DFT results

| compound | space group | method | result |
|---|---|---|---|
| Zn4BeO5 | Cc | DFT (r2SCAN) | ρ_calc 5.49 g cm⁻³; formation energy with respect to competing phases 31 meV per atom; cohesive energy per atom 4.26 eV atom⁻¹ |
| Mg₄(BH₄)(BO₃)₂F | C2 | r2SCAN+rVV10 | G 14 GPa; E 40 GPa |
| BaMn₂Cr₂F₁₂ | P4̄m2 | DFT (r2SCAN) | V/N 15.2 Å³ per atom |
| V₃MoO₆ | R3 | G0W0@HSE06 | G0W0/HSE06 lowest spin-allowed direct bandgap 2.12 eV; CBM exchange splitting (G0W0, HSE06 starting point) 0.00 eV; G0W0 quasiparticle band gap with an HSE06 starting point 2.07 eV; VBM spin splitting (G0W0, HSE06 starting point) 0.00 eV |
| (011̄2)-oriented Rb₃TlAt₄ surface | R3̄m | r2SCAN+rVV10 | E_surf 0.23 J/m^2 |
| Zr4V3CrAs4 | Pmmm | DFT (r2SCAN) | ρ_calc 7.14 g cm⁻³; formation energy with respect to competing phases 31 meV per atom; cohesive energy per atom 5.24 eV atom⁻¹; density of states at the Fermi level 0.50 per eV per atom |
| NiBBi | P4/nmm | r2SCAN+rVV10 | ρ_calc 9.72 g cm⁻³; formation energy with respect to competing phases 338 meV per atom; cohesive energy per atom 4.42 eV atom⁻¹; density of states at the Fermi level 0.26 per eV per atom |
| AuSbTe3 | R-3m | r2SCAN+rVV10 | ΔEf -0.09 eV atom⁻¹ |
| Li25PdTe13 | Pmmm | DFT (r2SCAN) | ρ_calc 3.61 g cm⁻³; formation energy with respect to competing phases 35 meV per atom; cohesive energy per atom 3.00 eV atom⁻¹ |
| BaFe4O7 | Pmmn | r2SCAN+U | G 37 GPa; E 101 GPa |
| NaCaBi | P4/nmm | DFT (r2SCAN) | ρ_calc 4.89 g cm⁻³; formation energy with respect to competing phases 14 meV per atom; cohesive energy per atom 2.64 eV atom⁻¹ |
| HgAuTe₂ | R3̄m | r2SCAN+rVV10 | magnetic moment 0.00 μB per atom |